First-principles data

Ba5Sm8Mn4O21 in I4/m / r²SCAN+U / largest spin moment within a sphere without 4f moments: 3.98 μB / best other order less best altermagnet: -0.6 meV per magnetic atom
Tb6Br7 in C2/m / r²SCAN+rVV10 / largest spin moment within a sphere without 4f moments: 0.28 μB
Dy3Mn3Ga2Si in P-62m / r2SCAN / largest spin moment within a sphere without 4f moments: 3.88 μB
Ho-124 (Ba2HoCu4O8) / r2SCAN / largest spin moment within a sphere without 4f moments: 0.47 μB